With GGA-PBEsol, we obtain for perovskite SrHfO3 with 2 Y for Sr and 1 Sr vacancy in 8 formula units (lowest arrangement found, stress-free, space group Pm) (remark: not checked against measurements) a lowest zone-center optical phonon (39-atom cell, no LO-TO splitting) of 63 cm-1 and a highest zone-center optical phonon (39-atom cell, no LO-TO splitting) of 808 cm-1.
With GGA-PBEsol, we obtain for Ga-substituted SrHfO3 perovskite (2 Ga replacing Hf, 1 O vacancy, 8-f.u. cell) (lowest arrangement found, stress-free, space group Amm2) (remark: not checked against measurements; its symmetry isn't settled) a lowest zone-center optical phonon (39-atom cell, no LO-TO splitting) of 12 cm-1 and a highest zone-center optical phonon (39-atom cell, no LO-TO splitting) of 822 cm-1.
With GGA-PBEsol, we obtain for (Al, H) co-doped anatase TiO2 (1 Al_Ti + 1 H_i in 16 f.u.) (lowest arrangement found, stress-free, space group P1) (remark: not checked against measurements) a lowest zone-center optical phonon (49-atom cell, no LO-TO splitting) of 72 cm-1 and a highest zone-center optical phonon (49-atom cell, no LO-TO splitting) of 3397 cm-1.
Calculations on the 8-formula-unit SrHfO3 perovskite supercell with 6 Ba substituted for Sr (one quasi-random cell, stress-free, space group P2/m) with GGA-PBEsol (remark: not checked against measurements; its symmetry isn't settled) yield a lowest zone-center optical phonon (40-atom cell, no LO-TO splitting) of 3 cm-1 and a highest zone-center optical phonon (40-atom cell, no LO-TO splitting) of 819 cm-1.
Calculations on rocksalt-structured MgO ((111) film at +1% biaxial strain, space group R-3m) with GGA-PBEsol (remark: not checked against measurements) yield a lowest zone-center optical phonon (16-atom cell, no LO-TO splitting) of 262 cm-1 and a highest zone-center optical phonon (16-atom cell, no LO-TO splitting) of 550 cm-1.
With GGA-PBEsol, we obtain for a rutile-type TiO2–HfO2 superlattice with (100) interfaces (1 and 1 cation planes in turn, stress-free, space group Cmm2) (remark: not checked against measurements; its symmetry isn't settled; a negative frequency is imaginary) a lowest zone-center optical phonon (24-atom cell, no LO-TO splitting) of -11 cm-1 and a highest zone-center optical phonon (24-atom cell, no LO-TO splitting) of 812 cm-1.
Calculations on rutile TiO2 with 1 In for Ti and 1 Ta for Ti in 8 formula units (lowest arrangement found, stress-free, space group P1) with GGA-PBEsol (remark: not checked against measurements; functionals give different space groups) yield a lowest zone-center optical phonon (24-atom cell, no LO-TO splitting) of 39 cm-1 and a highest zone-center optical phonon (24-atom cell, no LO-TO splitting) of 826 cm-1.
Calculations on TiO2 (rutile) ((110) film at -3% biaxial strain, space group Imma) with GGA-PBEsol (remark: not checked against measurements; functionals give different space groups) yield a lowest zone-center optical phonon (24-atom cell, no LO-TO splitting) of 60 cm-1 and a highest zone-center optical phonon (24-atom cell, no LO-TO splitting) of 858 cm-1.
Calculations on a SrTiO3-based perovskite alloy with 1 La on the Sr sublattice and 1 Al on the Ti sublattice per 4 formula units (lowest arrangement found, (001) film at +3% biaxial strain, space group P1) with GGA-PBEsol (remark: not checked against measurements; for one orientation of the dopants) yield a lowest zone-center optical phonon (20-atom cell, no LO-TO splitting) of 44 cm-1 and a highest zone-center optical phonon (20-atom cell, no LO-TO splitting) of 798 cm-1.
With GGA-PBEsol, we obtain for an anatase TiO2 supercell of 8 formula units with 2 Ti replaced by Ba and 2 O vacancies (lowest arrangement found, stress-free, space group P-1) (remark: not checked against measurements; the anatase cell is probably only metastable) a lowest zone-center optical phonon (22-atom cell, no LO-TO splitting) of 32 cm-1 and a highest zone-center optical phonon (22-atom cell, no LO-TO splitting) of 888 cm-1.
With GGA-PBEsol, we obtain for Ga-doped rutile TiO2 with 2 Ga replacing Ti and 1 O vacancy per 8 formula units (lowest arrangement found, (101) film clamped to the lattice of SnO2, space group P1) (remark: not checked against measurements; for one orientation of the dopants) a lowest zone-center optical phonon (23-atom cell, no LO-TO splitting) of 86 cm-1 and a highest zone-center optical phonon (23-atom cell, no LO-TO splitting) of 812 cm-1.
Calculations on the 8-formula-unit BaTiO3 perovskite supercell with 3 Hf substituted for Ti (one quasi-random cell, stress-free, space group Cm) with GGA-PBEsol (remark: not checked against measurements) yield a lowest zone-center optical phonon (40-atom cell, no LO-TO splitting) of 86 cm-1 and a highest zone-center optical phonon (40-atom cell, no LO-TO splitting) of 849 cm-1.
With GGA-PBEsol, we obtain for Sc-doped rutile TiO2 with 4 Sc replacing Ti and 2 O vacancies per 8 formula units (lowest arrangement found, stress-free, space group P1) (remark: not checked against measurements; the rutile cell is probably only metastable) a lowest zone-center optical phonon (22-atom cell, no LO-TO splitting) of 84 cm-1 and a highest zone-center optical phonon (22-atom cell, no LO-TO splitting) of 835 cm-1.
Calculations on anatase TiO2 with 2 Ga for Ti and 1 W for Ti in 8 formula units (lowest arrangement found, stress-free, space group Cm) with GGA-PBEsol (remark: not checked against measurements) yield a lowest zone-center optical phonon (24-atom cell, no LO-TO splitting) of 59 cm-1 and a highest zone-center optical phonon (24-atom cell, no LO-TO splitting) of 875 cm-1.
Calculations on Al-doped rutile TiO2 with 2 Al replacing Ti and 1 O vacancy per 8 formula units (lowest arrangement found, (110) film at 0% biaxial strain, space group Cm) with GGA-PBEsol (remark: not checked against measurements) yield a lowest zone-center optical phonon (23-atom cell, no LO-TO splitting) of 93 cm-1 and a highest zone-center optical phonon (23-atom cell, no LO-TO splitting) of 851 cm-1.
With GGA-PBEsol, we obtain for RP-phase Sr4Ti3O10 ((001) film at -1% biaxial strain, space group Cmce) (remark: not checked against measurements) a lowest zone-center optical phonon (34-atom cell, no LO-TO splitting) of 63 cm-1 and a highest zone-center optical phonon (34-atom cell, no LO-TO splitting) of 837 cm-1.